Computed values

We ran rev-vdW-DF2 on Ti2Mo3S in P4/nmm and found that its magnetization M is 0.0 Bohr magnetons per atom. We ran DFT (r2SCAN) on Dion–Jacobson layered perovskite CsBa2Ta3O10 and found that its magnetization M is 0.0 Bohr magnetons per atom. When orthorhombic TaRhPt in Pnma is calculated with DFT (r2SCAN), the magnetization M is 0.0 Bohr magnetons per atom. When In6AlAs7 in Cm is calculated with r²SCAN+rVV10, the magnetization M is 0.0 Bohr magnetons per atom. When monoclinic Ti11IrO24 in C2 is calculated with r²SCAN+U (remark: the magnetic order is undecided), the magnetization M is 0.0 Bohr magnetons per atom. We ran DFT (r2SCAN) on cubic CaPd3 in Pm-3m and found that its magnetization M is 0.0 Bohr magnetons per atom. Experimentally, MgFe2O4 (spinel, Fd-3m) has a saturation moment per atom of 0.157 μB. We ran DFT (r2SCAN) on monoclinic magnesium ferrite (MgFe2O4) in P2/c and found that its magnetization M is 0.0 Bohr magnetons per atom. When hexagonal Nb3Ge2N2 in P-6m2 is calculated with DFT (r2SCAN), the magnetization M is 0.0 Bohr magnetons per atom. When CaPd2Ga2 in Fddd is calculated with DFT (r2SCAN), the magnetization M is 0.0 Bohr magnetons per atom. When rhombohedral Zn2Ni(BF4)2F6 in R-3 is calculated with r²SCAN+rVV10, the magnetization M is 0.0 Bohr magnetons per atom. When rhombohedral TaNb2AuC2S in R3m is calculated with DFT (r2SCAN), the magnetization M is 0.0 Bohr magnetons per atom. When Ni2CuIn6 in I4/mcm is calculated with DFT (r2SCAN), the magnetization M is 0.0 Bohr magnetons per atom. We ran r²SCAN+rVV10 on trigonal CsScPt3 in P-3m1 and found that its magnetization M is 0.0 Bohr magnetons per atom. When rhombohedral Mg2HfTi2CN4 in R3m is calculated with DFT (r2SCAN), the magnetization M is 0.0 Bohr magnetons per atom. When Sc2PbB3 in P-3m1 is calculated with r²SCAN+rVV10, the magnetization M is 0.0 Bohr magnetons per atom. We ran DFT (r2SCAN) on TiTa3Si2 in P21/m and found that its magnetization M is 0.0 Bohr magnetons per atom. When orthorhombic HfTaNbC3 in Imm2 is calculated with DFT (PBEsol), the magnetization M is 0.0 Bohr magnetons per atom. We ran hybrid DFT (HSE06) on trigonal SrMn2F6 in P-31m and found that its magnetization M is 1.1 Bohr magnetons per atom. When monoclinic Ag10Ru(PO4)4F in C2 is calculated with r²SCANh (remark: the magnetic order is undecided), the magnetization M is 0.1 Bohr magnetons per atom. We ran DFT (r2SCAN) on RbSbF6 in R-3 and found that its magnetization M is 0.0 Bohr magnetons per atom. We ran r²SCAN+rVV10 on Cd2Si2SbAs3 in Pc and found that its magnetization M is 0.0 Bohr magnetons per atom. When Cu2BeSiS4 in I-4 is calculated with r²SCAN+rVV10, the magnetization M is 0.0 Bohr magnetons per atom. We ran DFT (r2SCAN) on trigonal NiMoPS2 in P3m1 (remark: the magnetic order is undecided) and found that its magnetization M is 0.1 Bohr magnetons per atom. When cubic SrNiSi in P213 is calculated with DFT (r2SCAN), the magnetization M is 0.0 Bohr magnetons per atom.